Calculated properties

formula	symmetry	system	theory	result
NaReN2	P6_3/mmc, no. 194	temperature: 300	Boltzmann equation in the hybrid HSE06	orientationally averaged κph at T = 300 K from the BTE with HSE06 force constants 71.30 W/m-K; lattice contribution to the thermal conductivity at 300 K, minimized over direction (Boltzmann equation, HSE06 hybrid functional) 8.43 W/m-K; lattice thermal conductivity anisotropy ratio κ_max/κ_min at 300 K (BTE, HSE06) 12.19; mean relative phonon linewidth at 300 K (BTE, HSE06) 0.43 %; off-diagonal share of the lattice thermal conductivity at 300 K in an HSE06 BTE calculation 0.07 %
TlBiO2	Cm, no. 8	-	HSE06 with spin-orbit coupling	difference between the minimum direct gap and the fundamental gap (HSE06+SOC) 0.13 eV; ΔE_valley (VBM, HSE06) 0.000 meV; proportion of Rashba-type spin texture at the CB edge calculated with HSE06 36 %
Sr3TeO6	P-1, no. 2	-	HSE06 hybrid DFT	total magnetic moment per atom 0.0 μ_B/atom
Ba2VWO6	Fm-3m, no. 225	-	r2SCAN+U	minimum optical vibrational frequency 122 cm-1